Computed values

r2SCAN on HSE06 geometries predicts that the F-Ga pair (F_O–Ga_Hf) in hafnium zirconate (HfZrO4) (space group #7) (spin-1/2 center of approximate C1 symmetry in the +1 charge state, on the O site bonded to 2 Hf and 1 Zr (mean bond length 2.11 Å), polar o-phase, Hf and Zr ordered on alternate (001) planes) (remark: a lower, rearranged state exists) has a net spin on all the F atoms of 0.00 electrons, a net spin on all the Ga atoms of -0.01 electrons, a net spin on all the Hf atoms of -0.01 electrons, a net spin on all the O atoms of 1.03 electrons and a net spin on all the Zr atoms of -0.02 electrons.

DD-PBE0 on HSE06 geometries predicts that the F-F pair (F_O–F_O) in hafnium(IV) silicate (HfSiO4) (space group #141) (+1 charge state, S = 1/2, symmetry close to C2) (remark: this charge is never the stable one) has a net spin on all the F atoms of 0.22 electrons, a net spin on all the Hf atoms of 0.01 electrons, a net spin on all the O atoms of 0.19 electrons and a net spin on all the Si atoms of 0.57 electrons.

DD-PBE0 on HSE06 geometries predicts that the F-Zr pair (F_O–Zr_Y) in cubic yttrium sesquioxide (space group #206) (q = +1, S = 1/2, 6-fold coordinated Y site with a mean O–Y distance of 2.28 Å, approximate C1 symmetry) has a net spin on all the F atoms of 0.02 electrons, a net spin on all the O atoms of 0.32 electrons, a net spin on all the Y atoms of 0.19 electrons and a net spin on all the Zr atoms of 0.47 electrons.

PBEsol on HSE06 geometries gives the Nb-F pair (Nb_Hf–F_i) in m-hafnium(IV) oxide (charge state -2, total spin 1, approximate point group C1) a net spin on all the F atoms of 0.01 electrons, a net spin on all the Hf atoms of 0.20 electrons, a net spin on all the Nb atoms of 1.30 electrons and a net spin on all the O atoms of 0.48 electrons.

r2SCAN on HSE06 geometries gives the vacancy-F pair (V_Ge–F_i) in diamond-cubic germanium (at the experimental lattice constants, 0 charge state, spin-1/2, near-Cs symmetry) (remark: sensitive to the k-mesh) a net spin on all the F atoms of 0.04 electrons and a net spin on all the Ge atoms of 0.96 electrons.

PBEsol on HSE06 geometries gives the F-O pair (F_O–O_N) in sinoite (disilicon dinitride oxide) (+1 charge state, S = 1/2, symmetry close to C1) (remark: this charge is never the stable one) a net spin on all the F atoms of 0.12 electrons, a net spin on all the N atoms of 0.15 electrons, a net spin on all the O atoms of 0.15 electrons and a net spin on all the Si atoms of 0.57 electrons.

DD-PBE0 on HSE06 geometries gives F on O's site next to Ti on Zr's site in monoclinic ZrO2 (space group P21/c) (charge -1, spin 1, on the O site with 3 Zr at a mean 2.09 Å, about C1 symmetry) a net spin on all the F atoms of 0.02 electrons, a net spin on all the O atoms of 0.25 electrons, a net spin on all the Ti atoms of 1.57 electrons and a net spin on all the Zr atoms of 0.16 electrons.

HSE06 gives the F-F pair (F_O–F_O) in zirconium(IV) silicate (ZrSiO4) (space group #141) (+1 charge state, S = 1/2, symmetry close to C2) (remark: this charge is never the stable one) a net spin on all the F atoms of 0.08 electrons, a net spin on all the O atoms of 0.15 electrons, a net spin on all the Si atoms of 0.01 electrons and a net spin on all the Zr atoms of 0.76 electrons.